With LAK on r2SCAN geometries, we obtain for an O atom (bonded to 1 In, 1 Ga and 2 Zn; 2.89 Å from the defect) at interstitial H (charge -1; as H on metal; nearest metals Zn at 1.6 Å, Zn at 1.7 Å, In at 2.3 Å, Ga at 3.3 Å and Zn at 3.5 Å) in low-density a-InGaZnO4 model with ρ = 5.53 g·cm⁻³ (remark: such values missed their lab check; a learned potential made the glass; usually not the lowest form at this charge; the sign means little, as η is near 1) a quadrupole coupling C_Q of ¹⁷O of 1.59 MHz.